Simulation summary

Formula; Case; Theory; Remark; (+3/+2) charge transition level above the a-InGa3Zn2O8 VBM [eV]; Trap level (+3/+2) below EC of a-InGa3Zn2O8 [eV]; (+3/+2) charge transition level above the a-HfO2 VBM [eV]; Trap level (+3/+2) below EC of a-HfO2 [eV]; (+1/0) charge transition level above the a-InGa3Zn2O8 VBM [eV]; Trap level (+1/0) below EC of a-InGa3Zn2O8 [eV]
N-on-O substitutional defect near the amorphous HfO2/amorphous InGa3Zn2O8 heterointerface; within a-HfO2, 5.5 Å beyond interface 1, first shell of 4 Hf; DFT-HSE06; "one site in one model; a metastable level; includes a wider rearrangement of the stack; this method missed its lab check"; 2.12; 0.75; 1.59; 3.96; 2.50; 0.36